DFT results

When an isolated slab with 6 metal-atom layers built from bulk ferroelectric Pca21 HfO$_{2}$ in the (010) orientation (c as the polar axis, uptake of 2 NH$_{3}$ per surface in a 26 Å² cell) is calculated with r2SCAN+rVV10 (remark: not checked against measurements), the effective coordination number in cation layer 1 (counted from the surface, mean of both faces) is 6.8, the effective coordination number in cation layer 2 (counted from the surface, mean of both faces) is 6.8 and the effective coordination number in cation layer 3 (counted from the surface, mean of both faces) is 6.8.
We ran r2SCAN+rVV10 on an isolated slab with 6 metal-atom layers built from bulk ferroelectric Pca21 ZrO$_{2}$ in the (001) orientation (polar axis c, in-plane lattice relaxed, with areas as cut, with 1 × (OH⁻ added on the positive face and H⁺ added on the negative face) per 27 Å² cell) (remark: not checked against measurements) and found that its effective coordination number in cation layer 1 (counted from the polarization's positive face) is 5.6, its effective coordination number in cation layer 2 (counted from the polarization's positive face) is 6.8, its effective coordination number in cation layer 3 (counted from the polarization's positive face) is 6.7, its effective coordination number in cation layer 4 (counted from the polarization's positive face) is 6.8, its effective coordination number in cation layer 5 (counted from the polarization's positive face) is 6.6 and its effective coordination number in cation layer 6 (counted from the polarization's positive face) is 5.7.